r²SCAN predicts that Zn2OS (I-42d) has a mh* (harmonic average over directions) of 0.549 m_0.

GGA-PBEsol gives Ca2Ba2As2O (I4/mmm, No. 139) a mh* (harmonic average over directions) of 0.199 m_0.

r2SCAN+D3(BJ) gives C8H8I4 (P21/c) (+2% uniaxial strain along [010]) a mh* (harmonic average over directions) of 1.322 m_0.

GGA-PBEsol predicts that Sr2GeF8 (C2/m, No. 12) (remark: doubtful) has a mh* (harmonic average over directions) of 2.514 m_0.

rVV10 gives C11H15AgCl2N2O2 (P1, No. 1) (remark: doubtful: the cell isn't fully relaxed) a mh* (harmonic average over directions) of 3.576 m_0.

r²SCAN gives Pb5Mg2Se2Te5 (R3m, No. 160) (remark: doubtful: the gap is so narrow that the bands may be inverted) a mh* (harmonic average over directions) of 0.929 m_0.

GGA-PBEsol gives TiSi4C5 (R3m, No. 160) (+2% axial strain in the [1-100] direction) a mh* (harmonic average over directions) of 0.851 m_0, an energy difference ΔE with respect to the unstrained lattice of 5.087 meV per atom and a uniaxial normal stress (compression negative) of 7.553 GPa.

GGA-PBEsol predicts that ordered Mg0.5Zn0.25Hg0.25S0.25Se0.75 (Pm, No. 6) has a mh* (harmonic average over directions) of 0.247 m_0.

mBJ predicts that PbZrO3 (Amm2) (+4.5% shear strain between [100] and [010]) has a mh* (harmonic average over directions) of 0.704 m_0.

SCAN gives AlZn3ScO6 (R3m, No. 160) a mh* (harmonic average over directions) of 1.170 m_0.

r²SCAN predicts that ordered Pb2CdSe2.5Te0.5 (P-3m1, No. 164) has a mh* (harmonic average over directions) of 0.236 m_0, a Voigt–Reuss–Hill shear modulus of 25.16 GPa, a polycrystalline Young's modulus (Hill) of 65.42 GPa, a C11 of 84.69 GPa and a C12 of 38.03 GPa.

GLLB-SC predicts that orthorhombic tridymite (SiO2) (C2221, No. 20) (strained +5.4% in shear between [001] and [100]) (remark: doubtful) has a mh* (harmonic average over directions) of 2.617 m_0.

TASK gives SnO2 (P6222, No. 180) (remark: doubtful) a mh* (harmonic average over directions) of 7.270 m_0.

GGA-PBEsol gives La2ScAlO6 (C2/m) a mh* (harmonic average over directions) of 1.453 m_0, a Voigt–Reuss–Hill shear modulus of 86.53 GPa, a polycrystalline Young's modulus (Hill) of 223.5 GPa, a Poisson's ratio νH in the Hill approximation of 0.292 and a vL (polycrystal) of 6.874 km/s.

r²SCAN predicts that Sc2Se3 (Fddd, No. 70) (-1.5% axial strain in the [001] direction) has a mh* (harmonic average over directions) of 0.326 m_0, an energy difference ΔE with respect to the unstrained lattice of 1.761 meV per atom and a uniaxial normal stress (compression negative) of -1.477 GPa.

vdW-DF2 gives ordered Ba0.5Sr0.5LiSF (P4mm, No. 99) a mh* (harmonic average over directions) of 1.114 m_0, a Voigt–Reuss–Hill shear modulus of 26.91 GPa, a polycrystalline Young's modulus (Hill) of 67.69 GPa, a C11 of 96.70 GPa and a C12 of 17.50 GPa.

r²SCAN predicts that ordered GaTa0.25Nb0.75O4 (C2, No. 5) (-3.6% axial strain in the [001] direction) (remark: doubtful) has a mh* (harmonic average over directions) of 1.623 m_0.

GGA-PBEsol predicts that Ta2ScLuN4O2 (Fmm2, No. 42) has a mh* (harmonic average over directions) of 0.340 m_0 and a median energy of optical excitations of 4.321 eV.

GGA-PBEsol gives In5CuS4Se4 (P-42m, No. 111) a mh* (harmonic average over directions) of 0.284 m_0, a Voigt–Reuss–Hill shear modulus of 17.93 GPa, a polycrystalline Young's modulus (Hill) of 45.81 GPa, a C11 of 48.90 GPa and a C12 of 30.79 GPa.

r²SCAN gives C24H56BiI9N4 (P-1, No. 2) (+3% uniaxial deformation along [010], cell otherwise fixed) a mh* (harmonic average over directions) of 2.828 m_0, an energy difference ΔE with respect to the unstrained lattice of 0.272 meV per atom and a uniaxial normal stress (compression negative) of 0.217 GPa.

GGA-PBEsol predicts that ordered CaSe0.1S0.1Te0.8 (C222, No. 21) (remark: doubtful) has a mh* (harmonic average over directions) of 1.293 m_0.

GGA-PBEsol gives KRbS5 (Cm, No. 8) (lattice fixed to that of RbKSe5) a mh* (harmonic average over directions) of 0.918 m_0.

GGA-PBEsol predicts that SrTe3 (P-421m, No. 113) has a mh* (harmonic average over directions) of 0.677 m_0, a Voigt–Reuss–Hill shear modulus of 21.36 GPa, a polycrystalline Young's modulus (Hill) of 53.53 GPa, a C11 of 53.64 GPa and a C12 of 32.46 GPa.

SCAN predicts that Zn2CdPbSe4 (P3m1, No. 156) has a mh* (harmonic average over directions) of 0.658 m_0.